Calculated properties

Formula, Space group, Case, Theory, Remark, Result
Cs2P2MnSe6, P21/c, "As substituting for Se (site 2 of 3), 4.17% As", GGA-PBEsol, -, total magnetic moment per cell 19 μB; maximum atom-resolved spin moment 4.335 μB
HK2S4SbZn, "P-1, #2", "Ba atom occupying a K lattice site (9-fold site), 1 out of 8", PBEsol+D3, doubtful: it includes the strain energy of another functional's geometry, substitution energy E_sub -1.0 eV
Cu2Sb-type AlGeMn, "P4/nmm, #129", "Si atom occupying an Al lattice site, 1 out of 8", rSCAN, -, N(E) within ~0.4 eV of EF 0.373 states/eV per atom; spin polarization near the Fermi level 27.78 %; total magnetic moment per cell 19.89 μB; maximum atom-resolved spin moment 2.746 μB
Mo3V5, "P4/mmm, #123", -, r2SCAN+rVV10, -, formation energy -0.1 eV per atom
Mg2La8In, C2/m, -, PET-OMat-S (machine-learned potential), -, K0 30 GPa
FeGeYb(010) slab, "C2/m, #12", 4.1 Å thick film, HSE, -, N(E) within ~0.2 eV of EF 0.307 states/eV per atom; spin polarization near the Fermi level 29.10 %; maximum atom-resolved spin moment 2.658 μB
chalcopyrite-type Sb2SnZn, -, "Ta atom occupying a Zn lattice site, 1 out of 8", HSE, doubtful: it includes the strain energy of another functional's geometry, substitution energy E_sub 3.0 eV
AsNi3S, "Pmc21, #26", -, GGA-PBEsol, without LO-TO splitting, highest Γ-point phonon frequency 410 cm^-1
Mg6Ag5Sn, C2/m, "neutral Ag vacancy (site 3 of 3), 24-atom cell", AM05, -, N(E) within ~0.4 eV of EF 0.303 states/eV per atom
Al8Mn4Sc, "C2/m, #12", "Tl atom occupying an Al lattice site (12-fold site), 1 out of 16", optPBE-vdW, -, N(E) within ~0.4 eV of EF 0.744 states/eV per atom
Pb3SnSe4, I4/mmm, "(100) surface, 12.1 Å film", BEEF-vdW, doubtful: it includes the strain energy of another functional's geometry, surface energy 0.2 J/m^2
HoB12, Fm-3m, "(001) surface, 7.4 Å film", GGA-PBEsol, -, maximum atom-resolved spin moment 3.564 μB
B3W2, "Imm2, #44", -, N12, -, N(E) within ~0.2 eV of EF 0.274 states/eV per atom
Ga4AsSb3, P-4m2, "Al substituting for Ga (next to 2 As and 2 Sb), 1 in 16", DFT-LDA, doubtful: it includes the strain energy of another functional's geometry, substitution energy E_sub -0.2 eV
CdSe4TeZn4, "Cm, #8", "neutral Li interstitial, relative to the pure elements, supercell of 30 atoms", SCAN+rVV10, doubtful: it includes the strain energy of another functional's geometry, E_f 0.1 eV
InPd6Sn, "P-6m2, #187", -, OFR2, doubtful: it includes the strain energy of another functional's geometry, formation energy -0.5 eV per atom
Ir4Li3NaSn4Ti4, "P-43m, #215", -, DFT-LDA, doubtful: it includes the strain energy of another functional's geometry, LiTiIrSn–NaTiIrSn mixing energy (F-43m endmembers as reference) 6.212 meV atom⁻¹
S8SiZr3, "P-3m1, #164", -, r2SCAN+D3(BJ), -, ρ_calc 3.567 g/cm3; mean NN distance 2.434 Å; lattice parameter a 7.202 Å; unit-cell edge length c 5.786 Å; average distance between Si and its 6 nearest neighbours 2.354 Å; average distance between Zr and its 6 nearest neighbours 2.559 Å
GaIn4P4Sb(010) slab, "Imm2, #44", 6.3 Å thick film, HISS+SOC, -, ionisation energy 5.0 eV
Cl6NbRb, "R-3, #148", -, DFT-LDA, doubtful: it includes the strain energy of another functional's geometry, formation energy -1.6 eV per atom
Ba4BrC4Cl, "C2, #5", -, r²SCAN, -, cell volume per atom 27 Å³/atom
Ba2Ga6PdPt, "R-3m, #166", "Cd atom occupying a Ga lattice site, 1 out of 18", HSE, -, N(E) within ~0.4 eV of EF 0.237 states/eV per atom
Ga2Mg3Pd3(001) slab, "Cmcm, #63", 13.1 Å thick film, HSE, -, N(E) within ~0.2 eV of EF 0.284 states/eV per atom
Al5NbNi2(100) slab, "I4/mmm, #139", 9.8 Å thick film, r²SCAN, -, work function 4.5 eV
CrMoCN, P3m1, "(11-20) surface, 8.3 Å film", r2SCAN+rVV10, doubtful: it includes the strain energy of another functional's geometry, surface energy 2.9 J/m^2
Al28As12In7S2Sb21, "P1, #1", pair arrangement: intermediate, r²SCAN, -, closest separation of the S atom pair 7.154 Å
HfSi2, -, "(0001) slab, thickness ≈ 11 Å, Zr substituted for the outermost Hf", GGA-PBEsol, -, work function 3.5 eV
O5SiTiZn, "Cc, #9", "Cd atom occupying a Zn lattice site, 1 out of 4", r²SCAN, -, substitution energy E_sub 0.5 eV
In2Pd(010) slab, "Fddd, #70", 7.4 Å thick film, HSE, doubtful: it includes the strain energy of another functional's geometry, surface energy 0.8 J/m^2
C7NH3Se, "P1, #1", -, r2SCAN+rVV10, doubtful, harmonic average of the effective mass of holes over crystal directions 0.508 m_e
Fe8Ni, "I4/mmm, #139", -, GGA-PBEsol, -, "speed of sound (shear waves, polycrystal) 3.142 km/s; Debye temperature ΘD from the average sound velocity 469.9 K"
L11 AgPd, -, "neutral Ag antisite on the Pd site, in the palladium-rich limit, using a cell of 32 atoms", SevenNet-l3i5 (machine-learned potential), -, E_f 0.1 eV